Calculated properties

With HSE06@PBE, we obtain for germanium disulphide [I-42d, no. 122] (uniaxial strain ε = +1% along [110]) a computed band gap of 3.60 eV. When unstrained GeS2 (amorphous) is measured, the optical gap is 3.15 eV.

Calculations on InB7N8 [Amm2] with rev-vdW-DF2 yield a volume of 9.7 Å³ per atom.

With PBEsol, we obtain for ZrN [P63/mmc] (remark: doubtful: it includes the strain energy of another functional's geometry) an energy relative to the rocksalt structure of 372.4 meV/atom.

With PBE, we obtain for CCo<sub>4</sub>Sr [Pnma, no. 62] a lattice constant a of 5.423 Å, a lattice constant b of 5.299 Å and a lattice constant c of 10.91 Å.

With MACE-MPA-0 (machine-learned potential), we obtain for H<sub>2</sub>Mg<sub>2</sub>O<sub>5</sub>Si [Imm2, no. 44] a lowest optical phonon at the zone centre (negative if imaginary) of 84.32 cm⁻¹.

Calculations on AlGa<sub>2</sub>P<sub>3</sub> [I-4m2, no. 119] (-1.6% (001) biaxial strain) with r2SCAN yield a volume of 20.2 Å³ per atom.

Calculations on an atomically thin sheet of Hf<sub>2</sub>S<sub>6</sub>Ti (in-plane strain: +0.75%, biaxial) with PBEsol yield an electron affinity of 5.59 eV.

Calculations on BiLi<sub>6</sub>N [P-6m2, no. 187] (at the lattice parameters of Li<sub>6</sub>NSb) with PBEsol yield a density of states within about 0.2 eV of the Fermi level of 0.057 states/eV per atom.